Q: What does DFT (r2SCAN) give for SiO2(amorphous)/HfO2(largely crystalline) with a layer of 75% Mo–25% Te mixed oxide (remark: a learned potential made the glass; the threshold shift missed its lab check)?
A: The E_form per cation w.r.t. crystalline oxide is -0.113 eV.